Within rev-vdW-DF2, the reaction Rh(C2H4)2* → Rh(C2H4)* + C2H4* on Rh(111) is found to have a TS Rh···C distance (bond cleavage) of 2.60 Å, an abs(ν_imag) at the TS, rigid slab of 45 cm⁻¹, a Bader charge on the adsorbate in the transition state (net) of -0.06 e and a zero-point energy contribution to the forward activation barrier of -0.03 eV. Within a collision-limit estimate on r2SCAN-D4//PBE0-D3(BJ) with Lindemann falloff, the gas-phase reaction Si(CH3)3(N(C(CH3)(NCH(CH3)2))(CH(CH3)2)) → Si(CH3)3(N(C(CH3)(NCHCH3))(CH(CH3)2)) + CH3 (remark: not checked against measurements) is found to have a common logarithm of an upper bound to k in s⁻¹ at 300 °C, N2 bath gas at 100 Pa of -4.5.